- HfZr₂NbTe₈ in #2, neutral antisite tellurium on the zirconium sublattice, supercell size: 24 atoms: HSE06+D3(BJ) electronic density of states near the Fermi level (within about 0.4 eV) 0.303 states/eV per atom
- BaYMn₄P₄ in #123, neutral manganese vacancy, supercell size: 40 atoms: HSE06 electronic density of states near the Fermi level (within about 0.4 eV) 0.336 states/eV per atom, degree of spin polarisation around E_F -5.51 %, total spin moment per cell 53.81 μB, maximum spin magnetic moment on a single atom 3.699 μB
- Hf₃Te₂ in #139, iridium substituting for hafnium (10-fold site), substitution level 1/15: HSE06 electronic density of states near the Fermi level (within about 0.4 eV) 0.371 states/eV per atom
- Y₂FeIr₄P₃ in #21, gold substituting for iridium (site 2 of 3), substitution level 1/12: r2SCAN electronic density of states near the Fermi level (within about 0.4 eV) 0.333 states/eV per atom, degree of spin polarisation around E_F 4.34 %, total spin moment per cell 8.092 μB, maximum spin magnetic moment on a single atom 2.821 μB